[r2SCAN+rVV10] cesium lead telluride Cs2PbTe2 in C2/c, substitutional P on the Te site (P(Te)), 1 in 12: energy of substitution = 2.08 eV
[r2SCAN] In2Ga4P5As in P3m1: cell parameter a = 3.987 Å, unit-cell edge length c = 19.59 Å